First-principles data

[r2SCAN] wurtzite GaN (space group P6₃mc), In_Ga–Li_Ga complex, charge -2, Cs symmetry, atom: the defect's Li, with 4 N as neighbours: largest wavenumber from the one-atom partial Hessian (rest of the lattice frozen) = 499 cm-1, Einstein wavenumber along the intermediate principal axis (all other atoms fixed) = 476 cm-1, ν̃_E (softest axis, all other atoms fixed) = 472 cm-1
[RPBE at r2SCAN's lattice] sinoite (Si₂N₂O), N_O center, charge 0, Cs symmetry, atom: the defect's N, with 2 Si as neighbours: largest wavenumber from the one-atom partial Hessian (rest of the lattice frozen) = 996 cm-1
[r2SCAN] wurtzite AlN, B_Al–Y_Al complex, charge -1, Cs symmetry, atom: the defect's B, with 3 N and 2 Al as neighbours: largest wavenumber from the one-atom partial Hessian (rest of the lattice frozen) = 813 cm-1, Einstein wavenumber along the intermediate principal axis (all other atoms fixed) = 712 cm-1, ν̃_E (softest axis, all other atoms fixed) = 554 cm-1
[r2SCAN] zinc-blende GaSb, Be_Ga–Hᵢ complex, charge 0, C3v symmetry, atom: the defect's Be, with 1 H and 3 Sb as neighbours: largest wavenumber from the one-atom partial Hessian (rest of the lattice frozen) = 471 cm-1, Einstein wavenumber along the intermediate principal axis (all other atoms fixed) = 471 cm-1, ν̃_E (softest axis, all other atoms fixed) = 370 cm-1
[RPBE at r2SCAN's lattice] 4H-SiC, Sc_Si–Si_C complex, 4H polytype, charge +4, Cs symmetry, atom: the defect's Si, with 4 C, 1 Sc and 3 Si as neighbours (remark: further local modes may be missing): largest wavenumber from the one-atom partial Hessian (rest of the lattice frozen) = 567 cm-1
[r2SCAN] c-Si, B_Si–Mnᵢ complex, charge 0, Cs but nearly C3v symmetry, atom: the defect's B, with 4 Si and 1 Mn as neighbours: largest wavenumber from the one-atom partial Hessian (rest of the lattice frozen) = 619 cm-1, Einstein wavenumber along the intermediate principal axis (all other atoms fixed) = 478 cm-1, ν̃_E (softest axis, all other atoms fixed) = 472 cm-1
[r2SCAN] zinc-blende GaAs (space group F4̄3m), O_As–Sn_Ga complex, charge 0, C3v symmetry, atom: the defect's O, with 3 Ga as neighbours: largest wavenumber from the one-atom partial Hessian (rest of the lattice frozen) = 391 cm-1, Einstein wavenumber along the intermediate principal axis (all other atoms fixed) = 390 cm-1, ν̃_E (softest axis, all other atoms fixed) = 237 cm-1
[r2SCAN] zinc-blende GaP (space group F-43m), N on P's site next to interstitial H, charge -1, C2v symmetry, atom: the defect's H, with 2 Ga as neighbours (remark: the cell may be too small): largest wavenumber from the one-atom partial Hessian (rest of the lattice frozen) = 1324 cm-1, Einstein wavenumber along the intermediate principal axis (all other atoms fixed) = 1159 cm-1, ν̃_E (softest axis, all other atoms fixed) = 776 cm-1
[r2SCAN] rhombohedral LaAlO3 (space group R-3c), Si on Al's site next to interstitial H, charge 0, C1 symmetry, atom: the defect's H, with 1 Al, 2 O and 2 La as neighbours (remark: may depend on the cell's size and k-points): largest wavenumber from the one-atom partial Hessian (rest of the lattice frozen) = 1560 cm-1, Einstein wavenumber along the intermediate principal axis (all other atoms fixed) = 1340 cm-1, ν̃_E (softest axis, all other atoms fixed) = 1182 cm-1
[PBEsol at r2SCAN's lattice] cubic BN, N_B center, charge +1, C3v symmetry, atom: the defect's N, with 3 N as neighbours: largest wavenumber from the one-atom partial Hessian (rest of the lattice frozen) = 845 cm-1
[r2SCAN] cubic BAs (space group F4̄3m), Si_As–Hᵢ complex, charge 0, Cs symmetry, atom: the defect's H, with 1 B and 1 Si as neighbours: largest wavenumber from the one-atom partial Hessian (rest of the lattice frozen) = 2556 cm-1, Einstein wavenumber along the intermediate principal axis (all other atoms fixed) = 900 cm-1, ν̃_E (softest axis, all other atoms fixed) = 425 cm-1
[r2SCAN] sphalerite ZnSe, Li_Zn–Li_Zn complex, charge 0, Cs symmetry, atom: the defect's Li with the longer distance to its nearest Se, with 3 Se as neighbours: largest wavenumber from the one-atom partial Hessian (rest of the lattice frozen) = 414 cm-1, Einstein wavenumber along the intermediate principal axis (all other atoms fixed) = 393 cm-1, ν̃_E (softest axis, all other atoms fixed) = 192 cm-1